Simulation summary

1. Si(100) 2×1 with both atoms of every dimer bearing one Cl, etch step (*Si)2GeCl2 → the surface without it + GeCl2(g) (GeCl2 leaving; once the site has reacted with 1 Cl2; Ge in place of the reacting Si atom), A = 1.18 nm² per surface cell: rev-vdW-DF2//r2SCAN+rVV10 (remark: r2SCAN+rVV10 missed its lab check on barriers; includes the strain of a crowded layer) activation energy barrier 0.94 eV, reverse barrier height referenced to the adsorbed products 0.87 eV
2. β-Si<sub>3</sub>N<sub>4</sub>(0001) slab capped with 6.0 NH<sub>2</sub>/nm² and 6.0 NH/nm², etch step (*N)2(*NH)Ge(NH2) + HF(g) + H2O(g) → (*N)2(*NH)GeF + H2O(g) + NH3(g) (HF replacing NH2, with H2O as the proton's relay; Ge in place of the reacting Si atom), 1.50 nm² slab model: r2SCAN+rVV10 (remark: this method missed its lab check on barriers) barrier height ΔE‡ above the adsorbed pre-reaction complex 0.77 eV, relative TS energy (separated reactants = 0) -0.64 eV, reverse activation barrier with respect to the adsorbed final state 0.82 eV, overall activation barrier including desorption (largest uphill energy difference from any state to a later one) 0.80 eV
3. amorphous SiO2 with 4.1 OH per nm², reaction O-H* + (O)2Al(OiPr)* → (O)3Al* + iPrOH (later ligand exchange; following O-H* + AlMe2(OiPr) → O-AlMe(OiPr)* + CH4 and then O-H* + O-AlMe(OiPr)* → (O)2Al(OiPr)* + CH4; the grafted Al is bonded to two O, one OH and one Si of the surface), 1.45 nm² cell: RPBE//r2SCAN+rVV10 (remark: r2SCAN+rVV10 missed its lab check on barriers; one patch of a glass that a learned potential made) barrier height 0.47 eV, E<sub>b</sub>,rev referenced to the adsorbed products 0.31 eV, overall barrier height, largest energy difference between any state and a later, higher one, counting desorption 1.67 eV
4. InN(0001) surface with spectator H adatoms away from the reaction site, reaction GaH(g) + NH2* → NH(GaH2)* (insertion in a surface bond) at a surface In atom, θ(H) = 3/4, H adsorbed on a neighbouring In atom, in-plane cell area 1.30 nm²: HSE06-D3(BJ)//r2SCAN+rVV10 (remark: not checked against measurements; a lower path may exist; the surface rearranged as it relaxed) ΔE‡ (from the adsorbed state) 2.79 eV, saddle-point energy relative to the separated reactants -0.22 eV, backward reaction barrier 1.55 eV
5. Si0.5Ge0.5(100)-(2×1), with one H on each dimer atom, reaction Ge-H* + SiHCl3 → Ge-Cl* + SiH2Cl2, 1.22 nm² cell: ωB97M-V//r2SCAN+rVV10 (remark: r2SCAN+rVV10 missed its lab check on barriers; one random arrangement of the alloy) barrier height measured from the adsorbed state 1.57 eV, E<sub>TS</sub> − E(separated reactants) 1.17 eV
6. a-Al<sub>2</sub>O<sub>3</sub> surface, F surface density 7.2 nm⁻², ligand transfer F* + AlCl(CH3)2 → Cl* + AlF(CH3)2, which hands Cl to a top Al atom (originally bonded to 2 O and 2 F), A = 1.11 nm² per surface cell: HSE06-D3(BJ)//r2SCAN+rVV10 (remark: r2SCAN+rVV10 missed its lab check on barriers; a higher saddle may lie on the way; one patch of a glass that a learned potential made; the surface is metastable, as it has a lower form) barrier height measured from the adsorbed state 0.85 eV, transition-state energy vs. reactants at infinite separation -1.18 eV, reverse barrier height referenced to the adsorbed products 0.09 eV, maximum energy climb along the path through desorption, from any state to a later one 2.01 eV
7. non-crystalline GeO<sub>2</sub>, reaction Ge-O + H2O → Ge-OH + H-O of one molecule with one Ge-O bond, representative scissile bond of 1.76 Å, attacked Ge center 4-fold coordinated by O, departing O 2-fold by Ge with a bond angle of 126°: r2SCAN+rVV10 (remark: barely checked against measurements; a learned potential made the glass; other bonds change too; probably about 0.2 eV too low, to judge by coupled cluster on molecules; the highest of 2 saddles; includes the molecule's move from another atom, where it may react more easily) energy barrier relative to the most stable pre-reaction complex at the bond 1.44 eV